First-principles data

clean anatase-TiO2(101) slab, surface Ti atom (bonded to 5 O, and to S of the adsorbate; 0.8 Å below the adsorbate-free surface's top heavy atom) beside intact adsorbed MeSH, adsorption density 0.86 nm⁻² by r²SCAN+rVV10 -> shortest Ti–O bond 1.83 Å, longest Ti–O bond length 2.04 Å, bond length between surface Ti and adsorbate S 2.70 Å